{"compound": "Sc2NbZn intermetallic", "space_group": "P4/mmm, #123", "system": "neutral Sc-on-Nb antisite, 32-atom cell, from the pure elements", "method": "DFT (r2SCAN)", "defect formation energy [eV]": -0.25}
{"compound": "Mo1 Se4 Te4 W3", "space_group": "P-6m2, #187", "system": "neutral missing Se atom (next to 3 Mo), 48-atom cell, from the pure elements", "method": "PET-OMat-S (machine-learned potential)", "remark": "doubtful: it includes the strain energy of another functional's geometry", "defect formation energy [eV]": 3.05}
{"compound": "MoBr3 (molybdenum bromide)", "space_group": "Pmmn, #59", "system": "neutral interstitial Cu, 32-atom cell, Br-rich", "method": "rVV10", "defect formation energy [eV]": 1.62}
{"compound": "TiTaAlC (titanium tantalum aluminum carbide)", "space_group": "P-6m2, #187", "system": "neutral Ta-on-Al antisite (next to 6 Al and 6 Ta), 32-atom cell, from the pure elements", "method": "hybrid DFT (HSE06)", "remark": "doubtful: it includes the strain energy of another functional's geometry", "defect formation energy [eV]": 1.48}
{"compound": "CaIn2TiO6 (calcium indium titanium oxide)", "space_group": "R3, #146", "system": "neutral In-on-Ca antisite, 40-atom cell, from the pure elements", "method": "N12", "remark": "doubtful: it includes the strain energy of another functional's geometry", "defect formation energy [eV]": 4.19}
{"compound": "La8As3PS4", "space_group": "R-3m", "system": "neutral As interstitial, 32-atom cell, from the pure elements", "method": "PET-OMat-S (machine-learned potential)", "remark": "doubtful: a label or description may not fit the structure that was computed", "defect formation energy [eV]": 1.61}
{"compound": "Mg4Ag3Sn intermetallic", "space_group": "R-3m, #166", "system": "neutral missing Sn atom, 32-atom cell, from the pure elements", "method": "hybrid DFT (HSE06)", "remark": "doubtful: it includes the strain energy of another functional's geometry", "defect formation energy [eV]": 0.50}
{"compound": "Sc2NiAl8 intermetallic", "space_group": "P4/mmm, #123", "system": "neutral Ni-on-Al antisite (site 3 of 3), 44-atom cell, from the pure elements", "method": "DFT (r2SCAN)", "defect formation energy [eV]": 0.04}